Simulation summary

Formula; Symmetry; System; Functional; Remark; Isotropic ²⁵Mg hyperfine coupling a [MHz]; Axial ²⁵Mg hyperfine coupling b (A∥ = a + 2b) [MHz]
MgO; No. 225; nitrogen atom occupying an oxygen lattice site adjacent to a sodium atom occupying a magnesium lattice site, charge 0, spin 1, about C2v symmetry, nucleus: Mg with 5 O at 1.99 to 2.09 Å and 1 N at 2.19 Å, 2.19 Å from the atom with the most spin; PBEsol on HSE06 geometries; the isotropic part lacks core polarization; 0.30; -0.82